Computed values

When a zinc dopant on a silicon site (Zn$_\text{Si}$) in IrHf$_{2}$Si$_{2}$ in C2/m (1 in 12) is calculated with MACE-MPA-0 (machine-learned potential), the substitution energy E$_{sub}$ is 1.06 eV.
We ran GGA-PBEsol on an iron dopant on a phosphorus site (Fe$_\text{P}$) in enargite-type copper(I) tetrathiophosphate (1 in 4) and found that its substitution energy E$_{sub}$ is 0.32 eV.
We ran HSE on a (1 1 1)-oriented surface of OsBa$_{2}$H$_{6}$ in Fm$\bar{3}$m (13.8 Å film) and found that its computed energy gap is 2.46 eV.
When Ru substituting for In (site 1 of 7) in In7P4As3 in R3m (1 in 21) is calculated with r²SCAN, the length of lattice vector a is 4.227 angstrom, the length of lattice vector c is 72.11 angstrom, the avg. dopant–NN distance (4 neighbors) is 2.341 angstrom and the change in cell volume per atom is -1.167 %.
We ran rigid-ion Morse (force field) on MgSi2O5 in Cmcm (remark: doubtful: it relaxed to a cell whose proportions differ from the given one's by over 8%) and found that its B$_{0}$ is 151 GPa.
When Mn3IrRhSe8 in Cm is calculated with r²SCAN+rVV10 (remark: not the ground state), the D(E) averaged from about 0.4 eV below to about 0.4 eV above E$_{F}$ is 0.292 states/eV per atom, the spin polarisation near the Fermi level is 48.28 % and the largest single-site spin moment (m$_{max}$) is 4.469 μB.
When a phosphorus dopant on a nitrogen site (P$_\text{N}$) in InHf$_{6}$N in R$\bar{3}$ (1 in 4) is calculated with GGA-PBEsol, the substitution energy E$_{sub}$ is 2.40 eV.
When a (0 1 0)-oriented surface of HgCdSe$_{2}$ in Cm (6.5 Å film) is calculated with GGA-PBEsol, the ionisation energy is 5.43 eV.